First-principles data

CaMgY2Au4 in R-3m, no. 166, point defect Cd_Ca, substitution level 1/4 / GGA-PBEsol / substitutional energy 0.50 eV
silver zinc tin sulfide in I-42m, no. 121, point defect Hg_Ag, substitution level 1/8 / DFT-LDA (remark: doubtful: it includes the strain energy of another functional's geometry) / substitutional energy 0.46 eV
KCuH2 in I-42d, no. 122, point defect Zn_Cu, substitution level 1/8 / r2SCAN meta-GGA (remark: doubtful) / substitutional energy 1.73 eV
Sr9CaSi6 in C2/m, no. 12, point defect Sc_Sr (4-fold site), substitution level 1/18 / GGA-PBEsol / substitutional energy 0.04 eV
YPt4Ga2Al in R-3m, no. 166, point defect Zn_Pt (4-fold site), substitution level 1/16 / PET-OMAD-S (machine-learned potential) / substitutional energy 1.42 eV
Nb3Te in Pm-3n, no. 223, point defect Re_Nb, substitution level 1/24 / optB86b-vdW (remark: doubtful: it includes the strain energy of another functional's geometry) / substitutional energy 1.30 eV
Rb2NaScBr6 in I4/m, Te substituting for Br (2-fold site), 1 in 30 / GGA-PBEsol / substitutional energy 3.13 eV
In2GaAs2Sb in P-3m1, no. 164, point defect Ge_Ga, substitution level 1/4 / r2SCAN+rVV10 (remark: doubtful: it includes the strain energy of another functional's geometry) / substitutional energy 0.44 eV
Hf3Pt4Si4 in C2/m, Ge substituting for Si (next to 3 Hf and 6 Pt), 1 in 12 / GGA-PBEsol / substitutional energy 0.81 eV
Ru2AlSi in P4/mmm, no. 123, point defect Ir_Ru, substitution level 1/16 / r2SCAN meta-GGA / substitutional energy -0.52 eV
Zn3S2Se in P21, B substituting for Zn (site 2 of 3), 1 in 12 / DFT-LDA (remark: doubtful: it includes the strain energy of another functional's geometry) / substitutional energy 3.17 eV
MgLaRhSi2 in I-4m2, no. 119, point defect Sb_Si, substitution level 1/10 / MACE-MPA-0 (machine-learned potential) / substitutional energy 0.17 eV
lithium tetracyanoborate in P-43m, no. 215, point defect Ge_B, substitution level 1/4 / r2SCAN+rVV10 / substitutional energy 5.17 eV
strontium monofluorophosphate in P21/c, no. 14, point defect H_F, substitution level 1/4 / optB88-vdW (remark: doubtful: it includes the strain energy of another functional's geometry) / substitutional energy 3.48 eV
ZrCuGa in Pnma, no. 62, point defect Mn_Cu, substitution level 1/8 / HSE06 hybrid DFT (remark: doubtful) / substitutional energy 0.29 eV
InGa5P4As2 in C222, no. 21, point defect S_As, substitution level 1/4 / DFT-LDA (remark: doubtful: it includes the strain energy of another functional's geometry) / substitutional energy 0.04 eV
Ti6Ge2Si in P31m, no. 157, point defect As_Si, substitution level 1/6 / GGA-PBEsol / substitutional energy -0.62 eV
HfNb2Cr2N5 in R3m, no. 160, point defect Co_Cr (site 1 of 2), substitution level 1/8 / r2SCAN meta-GGA (remark: doubtful: the cells may differ in a second way, such as a distortion that only some of them made, so their differences needn't come from the stated change) / substitutional energy 0.73 eV
stannite Cu2ZnGeSe4 in I-42m, Ti substituting for Cu, 1 in 8 / PET-OMat-S (machine-learned potential) / substitutional energy -0.35 eV
Ti6Ir7Al16 in Fm-3m, no. 225, point defect Cd_Al (13-fold site), substitution level 1/16 / r2SCAN meta-GGA / substitutional energy 1.90 eV
NbIr in Pmma, no. 51, point defect Mo_Nb (site 2 of 2), substitution level 1/12 / r2SCAN+SOC (remark: doubtful: it includes the strain energy of another functional's geometry) / substitutional energy 0.45 eV
gamma2-Mn5Al8, point defect Ti_Al (next to 8 Al and 3 Mn), substitution level 1/16 / GGA-PBEsol / substitutional energy -0.66 eV
La4Si2Sb in I-42d, no. 122, point defect Ni_Si, substitution level 1/8 / DFT-LDA (remark: doubtful: it includes the strain energy of another functional's geometry) / substitutional energy 1.60 eV
Y3SnC in R-3m, no. 166, point defect O_C, substitution level 1/7 / DFT-LDA (remark: doubtful: it includes the strain energy of another functional's geometry) / substitutional energy -5.10 eV
BiGaO2S in P4mm, no. 99, point defect P_S, substitution level 1/6 / GGA-PBEsol / substitutional energy 2.49 eV
CdSiP2 in I-42d, Pt substituting for Cd, 1 in 10 / optB88-vdW (remark: doubtful: it includes the strain energy of another functional's geometry) / substitutional energy 0.46 eV
SrPt3 in C2/m, no. 12, point defect Au_Pt (site 2 of 3), substitution level 1/27 / r2SCAN+D3(BJ)-ATM (remark: doubtful: it includes the strain energy of another functional's geometry) / substitutional energy 0.03 eV
ZrPdAg in P4/nmm, no. 129, point defect W_Zr, substitution level 1/8 / DFT-LDA (remark: doubtful: it includes the strain energy of another functional's geometry) / substitutional energy 1.24 eV
chalcopyrite zinc tin arsenide, point defect Si_Zn, substitution level 1/10 / GGA-PBEsol (remark: doubtful) / substitutional energy 1.30 eV
Ba4PdP2 in I-42d, Cu substituting for Pd, 1 in 4 / r2SCAN+rVV10 (remark: doubtful) / substitutional energy 1.43 eV
Pb2Sn2S3Se in Pm, no. 6, point defect Al_Sn (next to 4 S and 2 Se), substitution level 1/8 / HSE06 hybrid DFT (remark: doubtful: it includes the strain energy of another functional's geometry) / substitutional energy -0.50 eV
SrAuIn2Ge in I4mm, Hf substituting for Sr, 1 in 5 / GGA-PBEsol / substitutional energy 3.47 eV